DFT results

According to PBE0-D4//rev-vdW-DF2, solid Co(tmeda)(hfac)2 (molecular solid, space group: P21/c, formula units per primitive cell: 4) (remark: the same calculation in rev-vdW-DF2 missed its lab check on differences between like compounds) has a static sublimation energy (no vibrations) of 104.4 kJ/mol, a sublimation enthalpy at 298 K (estimated as the static energy minus 2RT) of 99.4 kJ/mol and a D4 dispersion part of the static sublimation energy of 114.9 kJ/mol. At the HISS level, substitutional aluminum (AlC) in carbon (space group Fd-3m) (total magnetic moment 1 μB for q = 0 and 0 μB for q = -1) shows a mass-weighted displacement ΔQ between the charge states (0/-1) of 0.41 amu^½ Å and a largest displacement of an atom between the charge states (0/-1) of 0.06 Å. At the DFT-HSE06 level, a nitrogen–vacancy defect pair (NO–VAl) in sapphire (aluminum oxide) (charge -1, spin 1/2, about C1 symmetry, nucleus: O with 1 N at 1.42 Å and 2 Al at 1.92 to 2.00 Å, 1.42 Å from the atom with the most spin) shows a net p spin on the atom (in its PAW sphere) of 0.058 electrons. According to r2SCAN ΔSCF, the metal atom (of those within 4 Å) whose 1s level changes most at interstitial H (charge +1) in amorphous indium gallium zinc oxide with an atomic ratio of In:Ga:Zn = 2:1:1 (remark: not checked against measurements; a learned potential made the glass; some sites aren't minima in HSE06; some sites include a lasting rearrangement of the glass) has a scatter (1σ) of the core-level Zn 2p binding-energy shift (over 6 sites where that is Zn) of 0.21 eV. According to transition-state theory on ωB97M-V//PBE0-D3(BJ), the gas-phase reaction Sc(iPr)3 → ScH(iPr)2 + propene (remark: not checked against measurements; the saddle lies below the separated products) has a log10 of the high-pressure rate constant in s⁻¹ (200 °C) of 4.8, a log10 of the high-pressure rate constant in s⁻¹ (300 °C) of 6.2 and a log10 of the high-pressure rate constant in s⁻¹ (400 °C) of 7.2. At the LAK + defect scattering theory level, off-center O_Si in titanium disilicide (space group Fddd) (axes labelled so that c > b > a) (remark: not checked against measurements) shows a residual resistivity in the dilute limit (averaged over directions) of 31.2 μΩ cm per at.%. According to LAK + defect scattering theory, an aluminum interstitial (Al_i) in Al2Ti (space group Cmmm) (axes labelled so that a is shorter than b) (remark: not checked against measurements; a host atom left its site as it relaxed; another form has nearly the same energy) has a residual resistivity in the dilute limit (averaged over directions) of 16.3 μΩ cm per at.%. At the rev-vdW-DF2 level, the band of the N-H stretch of NH bonded to Hf and Si (one mode per cell) at the reacting site after the step N-H* + Hf(NEtMe)4 → N-Hf(NEtMe)3* + HNEtMe on α-cristobalite SiO2(101) surface with 4.9 NH2/nm² (1.6 nm² surface cell) (remark: not checked against measurements; one of several forms of this termination; the product may have lower forms) shows an infrared intensity (per cell, field normal to the surface) of 1.2 km/mol. According to transition-state theory on ωB97M-V//r2SCAN+rVV10, bis(ethylcyclopentadienyl)ruthenium adsorbed on a full inhibitor layer of methanesulfonic acid (bound by MeSO3H + NH2* → CH3SO3* + NH3; 3.4 per nm²) on amorphous Si3N4 with 4.3 NH2 and 4.3 NH per nm² (1.16 nm² cell) (remark: not checked against measurements; one patch of a glass that a learned potential made; the slab has a lower form; with estimated vibrations) has a Arrhenius activation energy of molecular desorption (250 °C) of 0.77 eV, a log10 of the rate constant of molecular desorption in s⁻¹ (150 °C) of 9.0, a log10 of the rate constant of molecular desorption in s⁻¹ (250 °C) of 10.8 and a log10 of the rate constant of molecular desorption in s⁻¹ (350 °C) of 12.0. According to harmonic transition-state theory on RPBE//rev-vdW-DF2, the reaction SiF2N(CH3)2* → N(CH3)2* + SiF2* on Si-terminated CoSi2(111) has a log10 of the forward rate constant in s⁻¹ (200 °C) of 3.9, a log10 of the forward rate constant in s⁻¹ (300 °C) of 5.6, a log10 of the forward rate constant in s⁻¹ (400 °C) of 6.8 and a log10 of the backward rate constant in s⁻¹ (300 °C, per site at unit coverages) of 10.1. At the DFT-r2SCAN level, a Zn atom (bonded to 4 O; 3.84 Å from the defect) at an O vacancy (charge 0; the missing O was bonded to 2 Ga and 3 Zn; nearest metals Zn at 1.7 Å, Ga at 1.7 Å, Ga at 2.3 Å, Zn at 2.4 Å and Zn at 2.5 Å) in amorphous InGaZnO4 with a low mass density of 5.53 g cm⁻³ (remark: not checked against measurements; a learned potential made the glass; with the core hole its sign may differ) shows an initial-state Zn 1s binding-energy shift (relative to its element's mean in the defect-free film) of -0.14 eV and an initial-state Zn 1s binding-energy shift (relative to the same atom without the defect) of 0.17 eV. At the ωB97M-V//r2SCAN+rVV10 level, the ligand transfer Cl* + Hacac → acac* + HCl, which hands acac to a top Mg atom (originally bonded to 5 Cl) on (10-14)-oriented MgCl2 surface (1.56 nm² supercell) (remark: not checked against measurements) shows an adsorption energy before reaction (negative if bound) of -1.37 eV, a reaction energy (from the separated reactants to the separated products) of -0.23 eV and a reaction energy (from the separated reactants to the adsorbed products, before desorption) of 0.17 eV.